MgPbSn₂Te₄ in P2/m, No. 10, substitutional Bi on the Pb site, 1 out of 4 by r2SCAN+rVV10 (remark: doubtful: it includes the strain energy of another functional's geometry) -> substitutional energy 0.95 eV
full-Heusler MnFe₂Si, substitutional Co on the Fe site, 1 out of 16 by PBEsol -> substitutional energy -0.10 eV
YBiO₃ in R3c, No. 161, substitutional Sb on the Bi site, 1 out of 6 by PBEsol -> substitutional energy 0.09 eV
Sb₄AsTe₇ in P-3m1, No. 164, substitutional P on the As site, 1 out of 4 by HSE06+D3(BJ) -> substitutional energy 0.52 eV
TaSi2 in P3212, Ag substituting for Ta, 1 in 9 by vdW-DF3-opt2 (remark: doubtful: it includes the strain energy of another functional's geometry) -> substitutional energy 3.67 eV
gahnite (zinc aluminate), substitutional Sc on the Zn site, 1 out of 8 by r2SCAN+rVV10 -> substitutional energy -0.87 eV
TlBr in P63/mmc, Pb substituting for Tl, 1 in 18 by HSE06 (remark: doubtful: it includes the strain energy of another functional's geometry) -> substitutional energy 1.46 eV
Ga₂SiTe in I-42d, No. 122, substitutional Ge on the Si site, 1 out of 8 by rev-vdW-DF2 (remark: doubtful: it includes the strain energy of another functional's geometry) -> substitutional energy -0.14 eV
ZrPtZn₂ in F-43m, No. 216, substitutional Ag on the Zn site (next to 4 Pt and 4 Zn), 1 out of 16 by r2SCAN -> substitutional energy 0.74 eV
Rb2Ag2ZrS2Se2 in C2, Ti substituting for Zr, 1 in 4 by PBEsol -> substitutional energy 0.34 eV
purple plague (AuAl₂), substitutional Cd on the Al site, 1 out of 16 by PET-OMat-S (machine-learned potential) -> substitutional energy 0.75 eV
MgPtTe in F-43m, No. 216, substitutional Se on the Te site, 1 out of 8 by optB88-vdW (remark: doubtful: it includes the strain energy of another functional's geometry) -> substitutional energy 0.13 eV
RbLaTl₂Br₆ in R3, No. 146, substitutional Cs on the Rb site, 1 out of 4 by r2SCAN+D3(BJ) -> substitutional energy -0.04 eV
CaPd₁₂ in P6/mmm, No. 191, substitutional Ni on the Pd site (10-fold site), 1 out of 36 by GAM (remark: doubtful: it includes the strain energy of another functional's geometry) -> substitutional energy -0.06 eV
ScTiNi in P-62m, No. 189, substitutional vanadium on the Ti site, 1 out of 9 by PET-OMat-S (machine-learned potential) -> substitutional energy 0.50 eV
MgB₄ (magnesium tetraboride) in Pnma, No. 62, substitutional Sc on the Mg site, 1 out of 8 by r2SCAN -> substitutional energy -0.70 eV
InGa5P3As3 in Pmm2, Ge substituting for As (site 1 of 2), 1 in 6 by PBEsol+D3(BJ) (remark: doubtful: it includes the strain energy of another functional's geometry) -> substitutional energy 1.19 eV
TaTi₃C₄ in Cmmm, No. 65, substitutional Mn on the Ti site (site 1 of 2), 1 out of 12 by PBEsol -> substitutional energy 2.91 eV
Pb3O4 in P42/mbc, Mo substituting for Pb (3-fold site), 1 in 12 by PBEsol (remark: doubtful: two programs disagree under PBEsol) -> substitutional energy -2.97 eV
Se in Pm-3m, I substituting for Se, 1 in 32 by PBEsol (remark: doubtful) -> substitutional energy 0.26 eV
InAt3 in C2/m, Mg substituting for In, 1 in 8 by r2SCAN+D3(BJ)-ATM+SOC (remark: doubtful: it includes the strain energy of another functional's geometry) -> substitutional energy -0.91 eV
Mg₂Sn₂GeO₈ in C2/m, No. 12, substitutional Si on the Sn site, 1 out of 4 by MACE-MPA-0 (machine-learned potential) -> substitutional energy -3.25 eV
ZnSnPSb in I2₁2₁2₁, No. 24, substitutional O on the P site, 1 out of 8 by MACE-MPA-0 (machine-learned potential) -> substitutional energy -1.46 eV
Ca₃Sb₂S₄Te₂ in R-3m, No. 166, substitutional As on the S site (next to 3 Ca and 3 Sb), 1 out of 16 by LDA (remark: doubtful: it includes the strain energy of another functional's geometry) -> substitutional energy 2.00 eV